Calculated properties

crystal & symmetry & system & method & result \\
\hline
Sc$_{3}$AuAl$_{3}$Sn$_{2}$ & P$\bar{6}$2m, hexagonal & 119Sn Mössbauer parameters & r2SCAN & isomeric shift of Sn referred to CaSnO$_{3}$ or SnO$_{2}$ 1.71 mm/s; Sn Mössbauer ΔE$_{Q}$ 0.92 mm/s; principal component of the electric field gradient at the tin site -11.1 ×10²¹ V/m²; asymmetry parameter η of the Sn EFG tensor 0.00 \\
V$_{4}$As$_{2}$N & Pbam, orthorhombic & - & r2SCAN & E$_{form}$ -0.8 eV/atom \\
K$_{3}$Na$_{3}$CrBr$_{8}$ & C2/m, monoclinic & - & r2SCAN+U+rVV10 & principal component of the electric field gradient at the chromium site -7.47 ×10²¹ V/m²; asymmetry parameter η of the Cr EFG tensor 0.04; magnitude of e²qQ/h at the Cr site 27.1 MHz; max. NQR freq. (Cr) 13.5 MHz \\
C$_{2}$H$_{4}$CdCl$_{2}$N$_{4}$ & P2$_{1}$/c, monoclinic & - & r2SCAN + spin-orbit coupling & electronic band gap at the r2SCAN+SOC level 4.78 eV \\